Simulation summary

compound	space group	method	electronic density of states near the Fermi level (within about 0.4 eV) [states/eV per atom]
Ga7AlN6P2	P3m1, trigonal	DFT (PBEsol)	0.069